{"formula": "huntite-type CeSc3(BO3)4", "xc": "r2SCAN+U", "ratio of bulk to shear moduli (K/G)": 3.20, "speed of longitudinal sound waves [km s⁻¹]": 7.74, "speed of sound (transverse waves) [km s⁻¹]": 3.63, "mean acoustic wave velocity [km s⁻¹]": 4.09, "θD [K]": 546, "amorphous limit of the lattice thermal conductivity [W m-1 K-1]": 1.7}